Computed values

Si dangling bond (backed by two O and one Si) with added O near the interface of SiO2 on Si(001) (model 2), 0.9 angstroms inside the SiO2 (amorphous) from interface 1 | HISS (remark: one site in one model; the defect moves or rebonds away from this site; the site was built around H, so may be tight; a lower structure may be missing; the passivant also bonds to other atoms; not checked against measurements) | passivation reaction energy (negative if exothermic) exchanging atoms with O2 molecules (Fermi level at mid-gap of Si) -3.04 eV | passivation reaction energy (negative if exothermic) from H2O, releasing H2 (Fermi level at mid-gap of Si) -0.29 eV
metal-ferroelectric-metal stack of (001)-oriented P4mm PbTiO3 and Ag(001) electrodes at zero bias, 16 cation layers, TiO2-terminated bottom and PbO-terminated top, fcc Ag strained to match the film, abrupt interfaces, single domain, polarization up after spontaneous reversal from down | r2SCAN+rVV10 (remark: not checked against measurements; the electrode is strained by up to 5.0%; sensitive to the k-mesh; a band edge is near the Fermi level in r2SCAN+rVV10, so carriers may spill into the film) | out-of-plane electric field in the film (negative if it opposes the polarization) -2.9 MV/cm
Ge–O bond cleavage of the Ge(GeH3)2(OH)–OGeH3 cluster (native GeOx model) by HCl in water, associative mechanism, 3 additional explicit waters, preformed etchant complex at 1 mol/L | ωB97M-V/SMD//B3LYP-D4 (remark: this method missed its lab check) | electronic energy of the reactant complex relative to the separated reactants -57.8 kJ/mol | electronic energy of the first transition state relative to the separated reactants (Ge-Cl forms and H transfer) -38.6 kJ/mol | electronic energy of the intermediate relative to the separated reactants (adduct) -57.8 kJ/mol | electronic energy of the second transition state relative to the separated reactants (Ge-O breaks) -53.5 kJ/mol | electronic energy of the product complex relative to the separated reactants -66.3 kJ/mol
Al3 As4 In1 [P-43m, no. 215], Fe replacing In, ordered phase of the alloy | DD-RSH-CAM | distance from the Fe atom to its nearest neighbour, As (charge 0) 2.49 Å | displacement of the Fe atom from the lattice site (charge 0) 0.00 Å | distance from the Fe atom to its nearest neighbour, As (charge -1) 2.52 Å | displacement of the Fe atom from the lattice site (charge -1) 0.00 Å
amorphous ternary oxide containing gallium and zinc in a mole ratio of 2 to 1, Zn atom (bonded to 4 O; 3.63 Å from the defect) at an O vacancy with one H 3.5 Å away (charge -1; as H on metal; the missing O was bonded to 2 Ga and 1 Zn; the metals nearest to the vacant site are Ga at 1.3 Å, Ga at 1.8 Å, Zn at 2.1 Å, Ga at 3.2 Å and Ga at 3.5 Å) | HSE06 on r2SCAN geometries (remark: such values missed their lab check; a learned potential made the glass; metals trap two of the electrons; the sign means little, as η is near 1) | quadrupole coupling C_Q of ⁶⁷Zn -21.6 MHz
product complex of the gas-phase abstraction Rh(MeCp)(chd) + F → Rh(cyclo[CH2CHCHCHCHCH])(MeCp) + HF, doublet; chd: 1,3-cyclohexadiene | PBE0-D3(BJ)//ωB97X-D3(BJ) (remark: not checked against measurements) | enthalpy at 298 K relative to the separated reactants -244.7 kJ/mol
beta-gallium(III) oxide, Zn–Li complex (Zn(Ga)–Li(i)), ground-state structure at each charge state q | HSE06 (remark: the supercell may bias an open shell's anisotropy; its two charges lie on unlike sites or axes; not checked against measurements) | transition level above the valence band top at a hydrostatic volume change of -1.5% (+1/0) 0.521 eV | transition level above the valence band top at a hydrostatic volume change of +1.5% (+1/0) 0.531 eV | transition level above the valence band top at +2% biaxial strain in the (001) plane (+1/0) 0.533 eV | transition level above the valence band top at -1% strain under uniaxial stress along [100] (+1/0) 0.497 eV | transition level above the valence band top at +1% strain under uniaxial stress along [100] (+1/0) 0.551 eV
interstitial Ni in amorphous GeS2, q = 0, mean over supercells | HSE06 on r2SCAN geometries (remark: not checked against measurements; a learned potential made the glass; an electronic state is unsure; the guest binds to a flaw of the glass in some cells; charge or spin leaves the guest in some cells) | barrier to migrate 10 Å from its lowest site 1.62 eV
ScF3(100) at its fivefold site, reaction Sc(CH3CN)* + 3 F* → Sc vacancy + ScF3(CH3CN)(g) at a top Sc atom (originally bonded to 5 F), 1.62 nm² cell | HSE06-D3(BJ)//r2SCAN+rVV10 (remark: not checked against measurements; includes a rearrangement of the surface; the vacancy's form may be peculiar to r2SCAN+rVV10) | desorption energy of the etch product 6.07 eV
gaseous RhBr2, name: rhodium dibromide | binary-encounter-Bethe (BEB) theory on G0W0 levels//ωB97X-D3(BJ) (remark: not checked against measurements) | electron-impact ionization rate coefficient (Maxwellian electrons, kT = 2 eV) 4.9e-16 m³/s | electron-impact ionization rate coefficient (Maxwellian electrons, kT = 3 eV) 4e-15 m³/s | electron-impact ionization rate coefficient (Maxwellian electrons, kT = 5 eV) 2.4e-14 m³/s | electron-impact ionization rate coefficient (Maxwellian electrons, kT = 10 eV) 1.1e-13 m³/s
SiO2/GaN(1-100), Ga atom (bonded to 1 O at 1.87 Å and 3 N at 1.92 to 2.07 Å; 2.7 Å from the defect's centre; 1.6 Å into the GaN from the interface) at an N vacancy with added 2 H (charge +1; 0.3 Å into the amorphous SiO2 from the interface) in a stack | PBEsol ΔSCF on HSE06 geometries (remark: atoms' shifts narrowly missed their lab check; one small model of the interface; atoms move off their sites; a lower structure may be missing) | core-level Ga 2p binding-energy shift (relative to the same atom without the defect) 0.20 eV | initial-state part of the Ga 2p shift (relative to the same atom without the defect) 0.13 eV | final-state (screening) part of the Ga 2p shift (relative to the same atom without the defect) 0.07 eV
zinc- and silicon-codoped wurtzite Al0.67Sc0.33N, with 4.17% and 4.17% of cation sites occupied, respectively, no applied stress, one SQS realization with cell contents Al28Sc16Si2Zn2N48 | HSE06 on r2SCAN+rVV10 geometries (remark: this method missed its lab check) | calculated band gap (counting any defect levels) 4.2 eV
non-crystalline In2O3, O atom (bonded to 4 In; 2.84 Å from the defect) at an O vacancy (charge +2; the missing O was bonded to 4 In; nearest metals In at 2.1 Å, In at 2.3 Å, In at 2.6 Å, In at 2.7 Å and In at 3.3 Å) | r2SCAN (remark: such values missed their lab check; a learned potential made the glass) | quadrupole coupling C_Q of ¹⁷O -2.95 MHz | field-gradient asymmetry η 0.58
glassy GeO2, reaction Ge-O + HCl → Ge-Cl + H-O of one molecule with one Ge-O bond, one typical bond, r = 1.74 Å, θ(Ge–O–Ge) = 126°, nearest neighbors of attacked Ge: 4 O, of leaving O: 2 Ge | PBE0-D3(BJ) on r2SCAN+rVV10 geometries (remark: the same calculation in r2SCAN+rVV10 missed its lab check on reaction energies; a learned potential made the glass; the attacked bond doesn't fully break) | reaction energy (from the free gas and the empty glass, negative if favourable) 0.76 eV
hafnia [Pca21, no. 29], Al–Si complex (Al(Hf)–Si(Hf)), charge 0, spin 1/2, about C1 symmetry, nucleus: Hf with 7 O at 2.05 to 2.41 Å, 2.41 Å from the atom with the most spin | PBEsol on HSE06 geometries (remark: a lower, rearranged state exists; the electron may be partly the host's own) | net spin on the atom (in its Voronoi cell) -0.005 electrons
rupture of the Si–O bond of SiF3-OSiH3 (a molecular model of SiO2) by H2PO4⁻-assisted water attack in aqueous medium, microsolvated by 3 extra waters, 1 mol/L etchant, associative route | r2SCAN-D4/SMD//B3LYP-D4 (remark: this method missed its lab check; another of the molecules may react from a side branch more easily) | Gibbs energy barrier at 25 °C (largest rise from the reactants or any minimum reached first) 45.6 kJ/mol | log10 of the Eyring rate per bond in s⁻¹ (25 °C, 1 mol/L of etchant) 4.8